DFT results

r2SCAN predicts that a (100)-oriented slab of CaZnAl (thickness t ≈ 9 Å (ordered-cell indices)) has a vacuum work function of 3.70 eV.
PBEsol+SOC gives the (101) surface of U2N2Te [I4/mmm] (7.3 Å film) a vacuum work function of 2.30 eV.
HSE12s gives a (10$\bar{1}$0)-oriented slab of MgRh$_{2}$ (thickness ≈ 13 Å, Al substituted for the outermost Mg) a vacuum work function of 4.53 eV.
r2SCAN gives La$_{6}$Ag$_{2}$Zn(11$\bar{2}$0) surface [P$\bar{3}$m1, #164] (10.9 Å thick) a vacuum work function of 2.89 eV.
r2SCAN gives a (100) film of Ta4Cr (about 7 Å thick ({210} on the underlying cubic axes), with V for the outermost Ta) (remark: doubtful) a vacuum work function of 3.80 eV.
HSE06 gives Hf$_{2}$PdSi$_{2}$(100) surface [Immm, #71] (3.8 Å thick) (remark: doubtful) a vacuum work function of 3.74 eV.
MS-B86bl predicts that a (110)-oriented slab of ScSbSe (thickness t ≈ 11 Å (ordered-cell indices)) has a vacuum work function of 3.47 eV.
HSE06 gives Au$_{2}$Bi$_{3}$(0001) surface [P6$_{3}$/mmc, #194] (13.3 Å thick) a vacuum work function of 4.20 eV.